{"formula": "Zr8Ir5RhMn2", "sg": "Cm", "xc": "HSE06", "remark": "doubtful: it includes the strain energy of another functional's geometry", "formation energy from the elements [eV atom⁻¹]": -0.73}